First-principles data

We ran HSE06 on r2SCAN geometries on an O atom (bonded to 3 In and 1 Ga; 3.52 Å from the defect) at interstitial H (charge -1; as a hydroxyl; nearest metals Zn at 2.4 Å, Ga at 2.5 Å, In at 2.6 Å, In at 2.7 Å and Zn at 3.0 Å) in amorphous InGaZnO4 (cooled at 3 K/ps) (remark: such values missed their lab check; a learned potential made the glass; it may ionize in a larger cell; metals trap two of the electrons, and in HSE06 such forms are almost never as stable as charge +1; includes a lasting rearrangement of the glass) and found that its ¹⁷O quadrupole coupling constant (C_Q) is -2.90 MHz.
We ran RPBE-D3//r2SCAN+rVV10 on SO2 adsorbed on α-cristobalite SiO2(101) with 2.4 OSiMe3 and 2.4 OH per nm² (coverage 0.61 per nm², intact) (remark: not checked against measurements; distant slab atoms move, so it may depend on the cell's size; one of several forms of this termination; at best metastable, as a reacted form is lower in r2SCAN+rVV10) and found that its E_ad (negative values indicate attraction to the surface) is -0.39 eV.
When a boron atom occupying an oxygen lattice site in tausonite (strontium titanium oxide) is calculated with DD-RSH-CAM (remark: a charge may not be stable; a further charge may be stable), the maximum stable charge state is 5 e and the lowest charge state that is stable is -3 e.
We ran r2SCAN+rVV10 on a B atom (in B2H6; bonded to 4 H) of reacted B2H6 (rearranged) on Si₃N₄ (amorphous, 4.3 NH₂ + 4.3 NH per nm²) (coverage = 0.86/nm2) (remark: one small patch, and a learned potential made the glass; the surface is metastable, as it has a lower form; other products may be lower) and found that its d_min(B–H) is 1.20 Å, its maximum bond distance r_max(B–H) is 1.32 Å and its z coordinate relative to the highest non-hydrogen atom of the slab without adsorbate is 1.1 Å.
When randomly placed interstitial N atoms in RuAl [Pm-3m] (11.8 per 100 lattice sites) is calculated with PBEsol, the minimum interatomic distance r_min for N-N pairs is 2.49 Å, the minimum N–Al nearest-neighbor distance is 1.76 Å, the minimum N–Ru nearest-neighbor distance is 1.82 Å, the minimum interatomic distance r_min for Al-Al pairs is 2.47 Å, the minimum Al–Ru nearest-neighbor distance is 2.37 Å and the minimum interatomic distance r_min for Ru-Ru pairs is 2.75 Å.
We ran RPBE//rev-vdW-DF2 on splitting of BH₂OH* into co-products BH₂* and OH* on the (110) face of molybdenum (remark: not checked against measurements) and found that its reaction energy with each species adsorbed separately is -0.16 eV.
We ran HSE06 + transition-state theory with r2SCAN prefactors on oxygen vacancy in 2:1:2 amorphous In-Ga-Zn oxide (In:Ga:Zn cation ratio) (sample #4, 161 atoms) (remark: a learned potential made the glass; not checked against measurements; corrected for the glass's own relaxation) and found that its E_a of defect diffusion in charge state +2, 100–400 °C is 1.45 eV and its log10 of the diffusion pre-exponential factor D_0 in cm²/s, charge state +2, 100 to 400 °C is -1.3.
When the dehydrogenation of NH₃* to NH₂* by adsorbed N,N'-dimethylacetamidinate to form the adsorbed amidine on Ru(101̄1) (HMe-amd: N,N'-dimethylacetamidine, Me-amd: N,N'-dimethylacetamidinate) is calculated with optB88-vdW//rev-vdW-DF2 (remark: the same calculation in rev-vdW-DF2 missed its lab check; the barrier may be too low, as DFT didn't follow the whole path), the barrier height from the separately adsorbed reactants is 0.92 eV.
When an In atom (with a share of the trapped electrons; neighbours O at 2.16, 2.34, 2.40 and 2.64 Å; nearest metal Ga at 2.94 Å; 2.52 Å from the defect) at an O vacancy holding one H (charge -1; as H on metal; the missing O was bonded to 1 In and 2 Ga; nearest metals Ga at 1.9 Å, In at 2.5 Å, Ga at 2.7 Å, In at 3.0 Å and In at 3.6 Å) in amorphous In-Ga-Zn oxide (In:Ga:Zn = 1:2:1) is calculated with r2SCAN (remark: not checked against measurements; a learned potential made the glass; metals trap two of the electrons, and in HSE06 such forms are almost never as stable as charge +1; includes a lasting rearrangement of the glass; without the cell's charged background, about 0.2 eV higher per unit of positive charge; with the core hole its sign may differ), the In 1s binding energy shift in the initial-state approximation, relative to the In mean in the pristine film is -0.02 eV and the change in the atom's initial-state In 1s binding energy on introducing the defect is -0.42 eV.
We ran r2SCAN+rVV10 on wurtzite-phase GaN ((0001)-oriented film, +1% biaxial strain) and found that its volume/cation is 22.95 Å3, its lattice parameter ratio c/a is 1.605, its mean dimensionless internal parameter, u is 0.3792 and its in-plane film stress, averaged over the two in-plane directions (tensile > 0) is 4.3 GPa.
We ran r2SCAN on an O atom (bonded to 2 In and 2 Zn; 3.19 Å from the defect) at interstitial H (charge -1; as a hydroxyl; nearest metals Zn at 2.5 Å, Zn at 2.5 Å, Zn at 2.6 Å, In at 2.6 Å and In at 2.6 Å) in amorphous In-Zn oxide (In:Zn = 1:1) (remark: not checked against measurements; a learned potential made the glass; metals trap two of the electrons, and in HSE06 such forms are almost never as stable as charge +1; without the cell's charged background, about 0.2 eV higher per unit of positive charge; with the core hole its sign may differ) and found that its O 1s binding energy shift in the initial-state approximation, relative to the O mean in the pristine film is -0.04 eV and its change in the atom's initial-state O 1s binding energy on introducing the defect is -0.28 eV.
When an O atom (neighbours Ga at 1.77 Å (which has 3 O), Zn at 1.96 Å (5 O), Zn at 1.99 Å (4 O); 2.62 Å from the defect) at an O vacancy holding two H (charge +1; as two H on metals; the missing O was bonded to 2 Ga and 1 Zn; nearest metals Zn at 1.8 Å, Ga at 1.9 Å, Ga at 2.2 Å, Ga at 3.0 Å and Ga at 3.3 Å) in Ga-Zn-O in the amorphous phase (Ga:Zn at. ratio 2:1) is calculated with r2SCAN (remark: a learned potential made the glass; the structure isn't a minimum in HSE06; this form is never the stable one in HSE06), the local s spin magnetization inside the PAW sphere is 0.002 electrons and the p spin population ρ_p inside the atom's PAW sphere is 0.088 electrons.